First-principles data

## Cl substituting for Al at the (211) twin boundary in θ-CuAl2, substituting on the most compressed Al site, one solute atom per 0.74 nm²
DFT (r2SCAN) results
remark: not checked against measurements
E_seg relative to a substitutional site in bulk CuAl2 (negative if bound): -0.17 eV